Simulation summary

LaOs4Sb12 [Im-3] (at 6 GPa) was studied in DFT-LDA (remark: doubtful), where its density of states N(E) averaged over approximately E_F ± 0.4 eV equals 0.311 states/eV per atom.
Within r2SCAN meta-GGA, TiNbCN [Cm] (+1.5% biaxial strain in the (001) plane) is found to have a density of states N(E) averaged over approximately E_F ± 0.4 eV of 0.341 states/eV per atom, an E(ε) − E(0) of 7.972 meV atom⁻¹ and a mean in-plane stress σ_∥ (positive = tensile) of 8.237 GPa.
AuNi9In2 [Cmmm, #65] (6 GPa) was studied in DFT-LDA, where its density of states N(E) averaged over approximately E_F ± 0.4 eV equals 1.215 states/eV per atom, its spin polarization near the Fermi level equals -25.19 % and its highest spin magnetic moment among all atomic sites equals 0.271 μB.
A freestanding sheet of NiO (lattice parameters set to CuO values) was studied in WC, where its density of states N(E) averaged over approximately E_F ± 0.4 eV equals 0.863 states/eV per atom, its spin polarization near the Fermi level equals -46.00 % and its highest spin magnetic moment among all atomic sites equals 0.921 μB.